First-principles data

Cu2ZnTiS4 in I-4, temperature: 300, doping: 20 | a constant relaxation time in r2SCAN with spin-orbit coupling | S (n-type, 10²⁰ cm⁻³, 300 K, constant τ) -126 μV K⁻¹ | constant-relaxation-time thermoelectric power for 10²⁰ holes/cm³ at room temperature 302 μV K⁻¹
L21 Ru2TiSn, temperature: 300, doping: 20 | a constant relaxation time in r2SCAN with spin-orbit coupling | S (n-type, 10²⁰ cm⁻³, 300 K, constant τ) -305 μV K⁻¹ | constant-relaxation-time thermoelectric power for 10²⁰ holes/cm³ at room temperature 65 μV K⁻¹
ZnGaSbTe in P3m1, temperature: 300, doping: 20 | a constant relaxation time in r2SCAN with spin-orbit coupling | S (n-type, 10²⁰ cm⁻³, 300 K, constant τ) -54 μV K⁻¹ | constant-relaxation-time thermoelectric power for 10²⁰ holes/cm³ at room temperature 40 μV K⁻¹